Calculated properties

formula; symmetry; case; theory; remark; total magnetization of the cell [Bohr magnetons]; maximum spin magnetic moment on a single atom [Bohr magnetons]
indium monosulfide; #58; point defect Fe_S, 1 in 16; DFT-r2SCAN; -; 2; 2.662
Ti₄AlN₃ MAX phase; -; point defect S_N (site 2 of 2), 16.7% S; DFT-PBEsol; doubtful; 0.377; 0.118